We ran a collision-limit estimate on ωB97M(2)//PBE0-D3(BJ) on the gas-phase reaction Ba(iPr-amd)2 → Ba(iPr-amd) + iPr-amd (iPr-amd: N,N'-diisopropylacetamidinato) (remark: not checked against measurements) and found that its log10 of an upper bound on the high-pressure rate constant in s⁻¹ (200 °C) is -20.9, its log10 of an upper bound on the high-pressure rate constant in s⁻¹ (300 °C) is -13.4 and its log10 of an upper bound on the high-pressure rate constant in s⁻¹ (400 °C) is -8.1.

When the gas-phase reaction NbCl5(SMe2) → NbCl5 + Me2S is calculated with a collision-limit estimate on CCSD(T)//PBE0-D3(BJ) (remark: not checked against measurements), the log10 of an upper bound on the high-pressure rate constant in s⁻¹ (200 °C) is 8.7, the log10 of an upper bound on the high-pressure rate constant in s⁻¹ (300 °C) is 10.3 and the log10 of an upper bound on the high-pressure rate constant in s⁻¹ (400 °C) is 11.5.

When the gas-phase reaction WCp2H2 → WCp2H + H is calculated with a collision-limit estimate on CCSD(T)//PBE0-D3(BJ) (remark: not checked against measurements), the log10 of an upper bound on the high-pressure rate constant in s⁻¹ (200 °C) is -17.4, the log10 of an upper bound on the high-pressure rate constant in s⁻¹ (300 °C) is -11.4 and the log10 of an upper bound on the high-pressure rate constant in s⁻¹ (400 °C) is -7.1.

When the gas-phase reaction Ge(guan)2 → Ge(guan) + guan (guan: N,N'-diisopropyl-2-dimethylamidoguanidinato) is calculated with a collision-limit estimate on r2SCAN-D4//PBE0-D3(BJ) (remark: not checked against measurements), the log10 of an upper bound on the high-pressure rate constant in s⁻¹ (200 °C) is -7.3, the log10 of an upper bound on the high-pressure rate constant in s⁻¹ (300 °C) is -2.3 and the log10 of an upper bound on the high-pressure rate constant in s⁻¹ (400 °C) is 1.3.

When the gas-phase reaction NbEt5 → NbEt4 + Et is calculated with a collision-limit estimate on r2SCAN-D4//PBE0-D3(BJ) (remark: not checked against measurements), the log10 of an upper bound on the high-pressure rate constant in s⁻¹ (200 °C) is 3.4, the log10 of an upper bound on the high-pressure rate constant in s⁻¹ (300 °C) is 6.6 and the log10 of an upper bound on the high-pressure rate constant in s⁻¹ (400 °C) is 8.7.

When the gas-phase reaction AlMeCl2(PMe3) → AlMeCl2 + PMe3 is calculated with a collision-limit estimate on PBE0-D3(BJ) (remark: not checked against measurements), the log10 of an upper bound on the high-pressure rate constant in s⁻¹ (200 °C) is 3.1, the log10 of an upper bound on the high-pressure rate constant in s⁻¹ (300 °C) is 5.7 and the log10 of an upper bound on the high-pressure rate constant in s⁻¹ (400 °C) is 7.6.

We ran a collision-limit estimate on ωB97M(2)//PBE0-D3(BJ) on the gas-phase reaction Zr(NEt2)(OMe)3 → Zr(NEt2)(OMe)2 + OMe (remark: not checked against measurements) and found that its log10 of an upper bound on the high-pressure rate constant in s⁻¹ (200 °C) is -32.5, its log10 of an upper bound on the high-pressure rate constant in s⁻¹ (300 °C) is -23.4 and its log10 of an upper bound on the high-pressure rate constant in s⁻¹ (400 °C) is -17.0.

When the gas-phase reaction Sb(SiMe3)Cl2 → SbCl2 + SiMe3 is calculated with a collision-limit estimate on PBE0-D3(BJ) (remark: not checked against measurements), the log10 of an upper bound on the high-pressure rate constant in s⁻¹ (200 °C) is -7.7, the log10 of an upper bound on the high-pressure rate constant in s⁻¹ (300 °C) is -3.0 and the log10 of an upper bound on the high-pressure rate constant in s⁻¹ (400 °C) is 0.2.

When the gas-phase reaction Pt(CO)2 → Pt(CO) + CO is calculated with a collision-limit estimate on ωB97M(2)//PBE0-D3(BJ) (remark: not checked against measurements), the log10 of an upper bound on the high-pressure rate constant in s⁻¹ (200 °C) is -5.3, the log10 of an upper bound on the high-pressure rate constant in s⁻¹ (300 °C) is -1.4 and the log10 of an upper bound on the high-pressure rate constant in s⁻¹ (400 °C) is 1.3.

When the gas-phase reaction Cu(dmamp)2 → Cu(dmamp) + dmamp (dmamp: 1-dimethylamino-2-methyl-2-propoxo) is calculated with a collision-limit estimate on ωB97M(2)//PBE0-D3(BJ) (remark: not checked against measurements), the log10 of an upper bound on the high-pressure rate constant in s⁻¹ (200 °C) is -16.9, the log10 of an upper bound on the high-pressure rate constant in s⁻¹ (300 °C) is -10.2 and the log10 of an upper bound on the high-pressure rate constant in s⁻¹ (400 °C) is -5.4.

When the gas-phase reaction MoCl4(thf)2 → MoCl4(thf) + THF (thf: tetrahydrofuran) is calculated with a collision-limit estimate on ωB97M(2)//PBE0-D3(BJ) (remark: not checked against measurements), the log10 of an upper bound on the high-pressure rate constant in s⁻¹ (200 °C) is 11.9.

When the gas-phase reaction TaEt2 → TaEt + Et is calculated with a collision-limit estimate on PBE0-D3(BJ) (remark: not checked against measurements), the log10 of an upper bound on the high-pressure rate constant in s⁻¹ (200 °C) is -13.4, the log10 of an upper bound on the high-pressure rate constant in s⁻¹ (300 °C) is -7.6 and the log10 of an upper bound on the high-pressure rate constant in s⁻¹ (400 °C) is -3.5.

When the gas-phase reaction SnCpMe3 → SnMe3 + Cp is calculated with a collision-limit estimate on ωB97M-V//PBE0-D3(BJ) (remark: not checked against measurements), the log10 of an upper bound on the high-pressure rate constant in s⁻¹ (200 °C) is -7.3, the log10 of an upper bound on the high-pressure rate constant in s⁻¹ (300 °C) is -2.6 and the log10 of an upper bound on the high-pressure rate constant in s⁻¹ (400 °C) is 0.6.

We ran a collision-limit estimate on PBE0-D3(BJ) on the gas-phase reaction InHCl2 → InHCl + Cl (remark: not checked against measurements) and found that its log10 of an upper bound on the high-pressure rate constant in s⁻¹ (200 °C) is -24.9, its log10 of an upper bound on the high-pressure rate constant in s⁻¹ (300 °C) is -17.6 and its log10 of an upper bound on the high-pressure rate constant in s⁻¹ (400 °C) is -12.5.

When the gas-phase reaction InPhCl2 → InCl2 + Ph is calculated with a collision-limit estimate on ωB97M-V//PBE0-D3(BJ) (remark: not checked against measurements), the log10 of an upper bound on the high-pressure rate constant in s⁻¹ (200 °C) is -14.3, the log10 of an upper bound on the high-pressure rate constant in s⁻¹ (300 °C) is -8.4 and the log10 of an upper bound on the high-pressure rate constant in s⁻¹ (400 °C) is -4.2.

We ran a collision-limit estimate on CCSD(T)//PBE0-D3(BJ) on the gas-phase reaction Ta(SiH3)Cl4 → Ta(SiH3)Cl3 + Cl (remark: not checked against measurements) and found that its log10 of an upper bound on the high-pressure rate constant in s⁻¹ (200 °C) is -24.0, its log10 of an upper bound on the high-pressure rate constant in s⁻¹ (300 °C) is -16.9 and its log10 of an upper bound on the high-pressure rate constant in s⁻¹ (400 °C) is -11.9.

We ran a collision-limit estimate on ωB97M(2)//PBE0-D3(BJ) on the gas-phase reaction TaBr5 → TaBr4 + Br (remark: not checked against measurements) and found that its log10 of an upper bound on the high-pressure rate constant in s⁻¹ (200 °C) is -13.2, its log10 of an upper bound on the high-pressure rate constant in s⁻¹ (300 °C) is -7.9 and its log10 of an upper bound on the high-pressure rate constant in s⁻¹ (400 °C) is -4.3.

We ran a collision-limit estimate on r2SCAN-D4//PBE0-D3(BJ) on the gas-phase reaction Ti(MeCp)(NEtMe)3 → Ti(MeCp)(NEtMe)2 + NEtMe (remark: not checked against measurements) and found that its log10 of an upper bound on the high-pressure rate constant in s⁻¹ (200 °C) is -8.6, its log10 of an upper bound on the high-pressure rate constant in s⁻¹ (300 °C) is -3.4 and its log10 of an upper bound on the high-pressure rate constant in s⁻¹ (400 °C) is 0.2.

When the gas-phase reaction BPh3 → BPh2 + Ph is calculated with a collision-limit estimate on ωB97M-V//PBE0-D3(BJ) (remark: not checked against measurements), the log10 of an upper bound on the high-pressure rate constant in s⁻¹ (200 °C) is -33.8, the log10 of an upper bound on the high-pressure rate constant in s⁻¹ (300 °C) is -24.2 and the log10 of an upper bound on the high-pressure rate constant in s⁻¹ (400 °C) is -17.4.

When the gas-phase reaction HfCp2(OEt)2 → HfCp2(OEt) + OEt is calculated with a collision-limit estimate on PBE0-D3(BJ) (remark: not checked against measurements), the log10 of an upper bound on the high-pressure rate constant in s⁻¹ (200 °C) is -22.6, the log10 of an upper bound on the high-pressure rate constant in s⁻¹ (300 °C) is -15.0 and the log10 of an upper bound on the high-pressure rate constant in s⁻¹ (400 °C) is -9.7.

When the gas-phase reaction MoCl5Br → MoCl5 + Br is calculated with a collision-limit estimate on r2SCAN-D4//PBE0-D3(BJ) (remark: not checked against measurements), the log10 of an upper bound on the high-pressure rate constant in s⁻¹ (200 °C) is 5.3, the log10 of an upper bound on the high-pressure rate constant in s⁻¹ (300 °C) is 7.3 and the log10 of an upper bound on the high-pressure rate constant in s⁻¹ (400 °C) is 8.7.

When the gas-phase reaction ZrCp2H2 → ZrCp2H + H is calculated with a collision-limit estimate on ωB97M-V//PBE0-D3(BJ) (remark: not checked against measurements), the log10 of an upper bound on the high-pressure rate constant in s⁻¹ (200 °C) is -14.5, the log10 of an upper bound on the high-pressure rate constant in s⁻¹ (300 °C) is -8.9 and the log10 of an upper bound on the high-pressure rate constant in s⁻¹ (400 °C) is -5.0.

When the gas-phase reaction InEt3 → InEt2 + Et is calculated with a collision-limit estimate on PBE0-D3(BJ) (remark: not checked against measurements), the log10 of an upper bound on the high-pressure rate constant in s⁻¹ (200 °C) is -5.0, the log10 of an upper bound on the high-pressure rate constant in s⁻¹ (300 °C) is -0.6 and the log10 of an upper bound on the high-pressure rate constant in s⁻¹ (400 °C) is 2.4.

When the gas-phase reaction Hf(MeCp)2Me(OMe) → Hf(MeCp)2Me + OMe is calculated with a collision-limit estimate on ωB97M(2)//PBE0-D3(BJ) (remark: not checked against measurements), the log10 of an upper bound on the high-pressure rate constant in s⁻¹ (200 °C) is -30.3, the log10 of an upper bound on the high-pressure rate constant in s⁻¹ (300 °C) is -21.7 and the log10 of an upper bound on the high-pressure rate constant in s⁻¹ (400 °C) is -15.6.

When the gas-phase reaction NHBr2 → NBr2 + H is calculated with a collision-limit estimate on r2SCAN-D4//PBE0-D3(BJ) (remark: not checked against measurements), the log10 of an upper bound on the high-pressure rate constant in s⁻¹ (200 °C) is -18.7, the log10 of an upper bound on the high-pressure rate constant in s⁻¹ (300 °C) is -12.5 and the log10 of an upper bound on the high-pressure rate constant in s⁻¹ (400 °C) is -8.2.

We ran a collision-limit estimate on ωB97M(2)//PBE0-D3(BJ) on the gas-phase reaction SnF4(PMe3) → SnF4 + PMe3 (remark: not checked against measurements) and found that its log10 of an upper bound on the high-pressure rate constant in s⁻¹ (200 °C) is 3.6, its log10 of an upper bound on the high-pressure rate constant in s⁻¹ (300 °C) is 6.1 and its log10 of an upper bound on the high-pressure rate constant in s⁻¹ (400 °C) is 7.9.

We ran a collision-limit estimate on PBE0-D3(BJ) on the gas-phase reaction SiMe3(OPh) → SiMe3 + OPh (remark: not checked against measurements) and found that its log10 of an upper bound on the high-pressure rate constant in s⁻¹ (200 °C) is -24.6, its log10 of an upper bound on the high-pressure rate constant in s⁻¹ (300 °C) is -16.9 and its log10 of an upper bound on the high-pressure rate constant in s⁻¹ (400 °C) is -11.4.

When the gas-phase reaction GaMe(OMe)2 → Ga(OMe)2 + Me is calculated with a collision-limit estimate on ωB97M(2)//PBE0-D3(BJ) (remark: not checked against measurements), the log10 of an upper bound on the high-pressure rate constant in s⁻¹ (200 °C) is -17.8, the log10 of an upper bound on the high-pressure rate constant in s⁻¹ (300 °C) is -11.5 and the log10 of an upper bound on the high-pressure rate constant in s⁻¹ (400 °C) is -7.1.

We ran a collision-limit estimate on ωB97M(2)//PBE0-D3(BJ) on the gas-phase reaction HfHCl3 → HfHCl2 + Cl (remark: not checked against measurements) and found that its log10 of an upper bound on the high-pressure rate constant in s⁻¹ (200 °C) is -40.3, its log10 of an upper bound on the high-pressure rate constant in s⁻¹ (300 °C) is -30.3 and its log10 of an upper bound on the high-pressure rate constant in s⁻¹ (400 °C) is -23.2.

We ran a collision-limit estimate on PBE0-D3(BJ) on the gas-phase reaction NbCl4(NHtBu) → NbCl4 + NHtBu (remark: not checked against measurements) and found that its log10 of an upper bound on the high-pressure rate constant in s⁻¹ (200 °C) is -7.9, its log10 of an upper bound on the high-pressure rate constant in s⁻¹ (300 °C) is -3.0 and its log10 of an upper bound on the high-pressure rate constant in s⁻¹ (400 °C) is 0.4.

We ran a collision-limit estimate on ωB97M-V//PBE0-D3(BJ) on the gas-phase reaction AlCl2(NSi2H6) → AlCl2 + NSi2H6 (NSi2H6: disilylamido) (remark: not checked against measurements) and found that its log10 of an upper bound on the high-pressure rate constant in s⁻¹ (200 °C) is -32.4, its log10 of an upper bound on the high-pressure rate constant in s⁻¹ (300 °C) is -23.4 and its log10 of an upper bound on the high-pressure rate constant in s⁻¹ (400 °C) is -17.1.

We ran a collision-limit estimate on PBE0-D3(BJ) on the gas-phase reaction [ScCl3]2 → 2 ScCl3 (remark: not checked against measurements) and found that its log10 of an upper bound on the high-pressure rate constant in s⁻¹ (200 °C) is -3.2, its log10 of an upper bound on the high-pressure rate constant in s⁻¹ (300 °C) is 0.6 and its log10 of an upper bound on the high-pressure rate constant in s⁻¹ (400 °C) is 3.3.